formula	space group	system	functional	calculated band gap [eV]
CsNaTlPO4	I-4	-	HSE06	4.8
LuNb2Al4	I4/mmm	+3% biaxial strain in the (001) plane, other dimensions held	HSE06	0.0